First-principles data

Task: estimate the HSE06 result for an interstitial nitrogen atom (N_{i}) in m-hafnium oxide (net spin moment: 1 μB for charge 0, 0 μB for charge -1).
Answer: mass-weighted structural difference ΔQ = (Σ m_i ΔR_i²)^½ between charge states 0 and -1 3.91 amu^½ Å and maximum displacement of any atom between the q = 0 and q = -1 geometries 0.37 angstrom

Task: estimate the HSE06 result for beryllium substituting for silicon (BeSi) in 4H-silicon carbide (P6_3mc) (at the h site of Si, total magnetic moment 1 μ_B for q = -1 and 0 μ_B for q = -2).
Answer: mass-weighted structural difference ΔQ = (Σ m_i ΔR_i²)^½ between charge states -1 and -2 1.14 amu^½ Å and maximum displacement of any atom between the q = -1 and q = -2 geometries 0.25 angstrom

Task: estimate the HSE06 result for interstitial C in α-quartz SiO2 (P3221) (net spin 1 μB at charge -1 and 0 μB at charge -2).
Answer: mass-weighted structural difference ΔQ = (Σ m_i ΔR_i²)^½ between charge states -1 and -2 1.91 amu^½ Å and maximum displacement of any atom between the q = -1 and q = -2 geometries 0.18 angstrom

Q: What does HISS give for an interstitial germanium atom (Ge_{i}) in silicon (net spin moment: 0 μB for charge +2, 1 μB for charge +1) (remark: one charge is never the lowest (negative U))?
A: The mass-weighted structural difference ΔQ = (Σ m_i ΔR_i²)^½ between charge states +2 and +1 is 3.80 amu^½ Å and the maximum displacement of any atom between the q = +2 and q = +1 geometries is 0.41 angstrom.

Q: What does r²SCAN give for an interstitial carbon atom (C_{i}) in alpha-alumina (R-3c) (spin-polarized, total moment 0 μB at charge state +4 and 1 μB at charge state +3, not the lowest-energy structure but a metastable one at charge state +4) (remark: the same atoms are lower as another defect; an unsure charge correction)?
A: The mass-weighted structural difference ΔQ = (Σ m_i ΔR_i²)^½ between charge states +4 and +3 is 1.78 amu^½ Å and the maximum displacement of any atom between the q = +4 and q = +3 geometries is 0.28 angstrom.

Q: What does r²SCAN give for nickel substituting for gallium (NiGa) in monoclinic gallium oxide (Ga site type: 6 × O at mean 2.00 Å, spin polarization 1 μB at q = 0 and 2 μB at q = -1)?
A: The mass-weighted structural difference ΔQ = (Σ m_i ΔR_i²)^½ between charge states 0 and -1 is 1.72 amu^½ Å and the maximum displacement of any atom between the q = 0 and q = -1 geometries is 0.17 angstrom.

Task: estimate the HSE06 result for an O vacancy near the interface of SiO2 on 4H-SiC(11-20) (4.0 Å into the amorphous SiO2 from interface 2, at a site bonded to 2 Si) (remark: one site in one model; not converged with the cell's size; this method missed its lab check; includes rebonding).
Answer: mass-weighted atomic displacement on charge capture or emission, ΔQ (+2/0) 17.1 amu^½ Å

Q: What does HISS give for Si on N's site next to a vacancy of N in β-Si3N4 (P63/m) (on the N site with 3 Si neighbours at a mean 1.73 Å and the N site with 3 Si neighbours at a mean 1.74 Å, net spin 0 μB at charge +2 and 1 μB at charge +1, in a metastable form at charge +1)?
A: The mass-weighted structural difference ΔQ = (Σ m_i ΔR_i²)^½ between charge states +2 and +1 is 2.06 amu^½ Å and the maximum displacement of any atom between the q = +2 and q = +1 geometries is 0.23 angstrom.

Task: estimate the r²SCAN result for a silicon vacancy (VSi) in hafnium silicate (I4_1/amd) (spin-polarized, total moment 1 μB at charge state -1 and 2 μB at charge state -2, not the lowest-energy structure but a metastable one at charge state -2) (remark: one charge is never the lowest (negative U); a lower electronic state was found).
Answer: mass-weighted structural difference ΔQ = (Σ m_i ΔR_i²)^½ between charge states -1 and -2 3.46 amu^½ Å and maximum displacement of any atom between the q = -1 and q = -2 geometries 0.17 angstrom

Q: What does r²SCAN give for lithium substituting for zirconium (LiZr) in monoclinic zirconia (net spin moment: 0 μB for charge -1, 1 μB for charge -2) (remark: one charge is never the lowest (negative U))?
A: The mass-weighted structural difference ΔQ = (Σ m_i ΔR_i²)^½ between charge states -1 and -2 is 6.42 amu^½ Å and the maximum displacement of any atom between the q = -1 and q = -2 geometries is 1.02 angstrom.

Task: estimate the HSE06 result for an O vacancy near the interface of orthorhombic Hf0.5Zr0.5O2(100) on amorphous SiO2 (4.5 Å into the orthorhombic Hf0.5Zr0.5O2 from interface 2, at a site bonded to 1 Hf + 2 Zr) (remark: one site in one model; this method missed its lab check).
Answer: mass-weighted atomic displacement on charge capture or emission, ΔQ (0/-2) 5.5 amu^½ Å

Task: estimate the HSE06 result for an O vacancy near the interface of HfO2/SiO2 on the (001) surface of Si (2.1 Å into the amorphous SiO2 from interface 2, the first interface of SiO2 with HfO2, at a site bonded to 2 Si) (remark: one site in one model; a metastable level; includes a wider rearrangement of the stack; not converged with the cell's size; this method missed its lab check).
Answer: mass-weighted atomic displacement on charge capture or emission, ΔQ (+2/+1) 3.8 amu^½ Å